Calculated properties

## RuIr3O8 (space group R-3)
r2SCAN-L results
electronic density of states near the Fermi level (within about 0.4 eV): 0.621 states/eV per atom

## AuIn₂ (space group P31m, #157), Pt substituting for Au (site 1 of 2), substitution level 1/9
TM results
electronic density of states near the Fermi level (within about 0.4 eV): 0.413 states/eV per atom

## Zr₂Al (space group Cmcm, #63)
DFT-PBEsol results
electronic density of states near the Fermi level (within about 0.4 eV): 0.940 states/eV per atom
Voigt–Reuss–Hill shear modulus: 57.46 GPa
Young's modulus (Voigt–Reuss–Hill average): 146.9 GPa
Poisson's ratio (Voigt–Reuss–Hill average): 0.278
speed of sound (longitudinal, polycrystalline): 5.671 km/s
shear sound speed (polycrystalline): 3.145 km/s

## Sr₄BiTe₃ (space group Pm3̄m, #221), neutral Te on the Sr site (next to 2 Bi and 4 Te), cell size N_atoms = 32
DFT-r2SCAN results
electronic density of states near the Fermi level (within about 0.4 eV): 0.452 states/eV per atom

## CrCo₅ (space group P1, #1)
OFR2 results
remark: doubtful
electronic density of states near the Fermi level (within about 0.4 eV): 1.110 states/eV per atom
spin polarization near the Fermi level: -18.99 %
highest spin moment of any atom: 1.340 μB

## La₃Zn₂Ga (space group Cmmm, #65), neutral La on the Zn site, cell size N_atoms = 24
r2SCAN+SOC results
electronic density of states near the Fermi level (within about 0.4 eV): 0.876 states/eV per atom

## Sc₂AlSi₂ (space group P4/mbm, #127), neutral B at an interstitial site, cell size N_atoms = 30
r2SCAN+rVV10 results
electronic density of states near the Fermi level (within about 0.4 eV): 0.359 states/eV per atom

## γ-TiCu (space group P4/nmm), Li substituting for Cu, 1 in 16
DFT-PBEsol results
electronic density of states near the Fermi level (within about 0.4 eV): 0.605 states/eV per atom